tetragonal Al$_{3}$PAs$_{2}$ (I$\bar{4}$m2) | r²SCAN+rVV10 | single-crystal elastic constant C33: 124.5 GPa | single-crystal elastic constant C44: 60.68 GPa | ν (Hill average): 0.262 | hardness (Vickers, empirical estimate): 7.065 GPa | polycrystalline longitudinal sound velocity: 6.627 km s⁻¹ | isotropic aggregate V$_{S}$: 3.762 km s⁻¹
tetragonal GeSi$_{2}$ (I$\bar{4}$m2) | r²SCAN | single-crystal elastic constant C33: 155.7 GPa | single-crystal elastic constant C44: 80.58 GPa | ν (Hill average): 0.199 | hardness (Vickers, empirical estimate): 10.04 GPa | polycrystalline longitudinal sound velocity: 7.202 km s⁻¹ | isotropic aggregate V$_{S}$: 4.414 km s⁻¹
chalcopyrite MgSiAs$_{2}$ (I$\bar{4}$2d) | revPBE+D3 | single-crystal elastic constant C33: 67.29 GPa | single-crystal elastic constant C44: 45.14 GPa | ν (Hill average): 0.321 | polycrystalline longitudinal sound velocity: 5.221 km s⁻¹ | isotropic aggregate V$_{S}$: 2.682 km s⁻¹ | elastic Debye temperature θ$_{D}$: 312.1 K
hexagonal NbMo$_{3}$N$_{4}$ (P$\bar{6}$m2) | GGA-PBEsol | single-crystal elastic constant C33: 782.3 GPa | single-crystal elastic constant C44: 251.8 GPa | ν (Hill average): 0.237 | polycrystalline longitudinal sound velocity: 8.687 km s⁻¹ | isotropic aggregate V$_{S}$: 5.101 km s⁻¹ | elastic Debye temperature θ$_{D}$: 780.9 K